AM05 gives rhombohedral KSr2InBr6 (R3) a computed widest gap near the Fermi level of 3.586 eV and a computed gap between filled and empty levels of 3.586 eV. LDA+U predicts that Mo incorporated on the Bi sublattice in monoclinic BaLaNiBiO6 (Cm) (sublattice concentration 1/4) (remark: doubtful: the moment doesn't fit the electron count, so bands are partly filled on this k-mesh) has a net spin moment of the cell of 7.143 μB and a largest spin moment on one atom of 1.713 μB. DFT (PBEsol) gives a neutral W-on-Hf antisite in Hf2WIrO8 (Cmmm) (24-atom cell, from the pure elements) a formation energy of 5.12 eV. r2SCAN meta-GGA gives Al incorporated on the Co sublattice in cubic YbCo2 (Fd-3m) (sublattice concentration 1/16) (remark: doubtful: it includes the strain energy of another functional's geometry) a substitution energy of -0.42 eV. r2SCAN meta-GGA gives a (110) slab of orthorhombic Hf3SiC (Cmcm) (slab thickness = 9.7 Å) a computed band gap of 0.00 eV. HSE06+D3(BJ) gives Ni incorporated on the W sublattice in 2H-tungsten diselenide (sublattice concentration 1/18) a substitution energy of 3.83 eV. DFT (PBEsol) gives a (110) slab of tetragonal MnFe2Pt2Ni (P4/mmm) (slab thickness = 3.8 Å) (remark: not the ground state; doubtful) a density of states within about 0.2 eV of the Fermi level of 1.488 states/eV per atom, a spin polarisation near the Fermi level of -20.64 % and a largest spin moment on one atom of 2.912 μB. HSE06 hybrid DFT predicts that a neutral Hf self-interstitial in hexagonal Hf4GeC2S (P-6m2) (vs. pure elements, 32 atoms/cell) (remark: doubtful: it includes the strain energy of another functional's geometry) has a formation energy of 2.77 eV. DFT (PBEsol) gives Hf incorporated on the Nb sublattice in palmierite-type Ba3Nb2O8 (sublattice concentration 1/4) a substitution energy of 1.97 eV. HSE06 hybrid DFT gives a (11-20) slab of trigonal NaRhS2 (P-3m1) (slab thickness = 5.4 Å) (remark: doubtful: it includes the strain energy of another functional's geometry) a surface energy of 1.17 J/m². DFT-LDA gives a sheet of VTaCSe2 (P3m1) (1 layer) a computed band gap of 0.00 eV. r2SCAN meta-GGA gives Si15Cl (R-3m) (close pair) (remark: doubtful: it includes the strain energy of another functional's geometry) an interaction energy of the pair (negative for attraction) of -2.421 eV. PBEsol+DMFT gives rhombohedral Cu2MoBr6 (R-3) a largest lasting moment of a d shell in the paramagnet of 2.178 μB and a largest instantaneous moment of a d shell of 2.631 μB. BEEF-vdW predicts that a (010) slab of monoclinic FrSeO2F (P21/m) (slab thickness = 9.9 Å) has an electron affinity of 2.98 eV. r2SCAN meta-GGA predicts that Hf3TaMn4 (P4/mmm) (remark: doubtful) has a bulk modulus of 56 GPa. rMS-RPBEl gives a (010) film of Ru2PtGa3 (about 13 Å thick ({110} on the underlying cubic axes), with Cu for the outermost Ru) (remark: doubtful) a density of states within about 0.2 eV of the Fermi level of 0.441 states/eV per atom.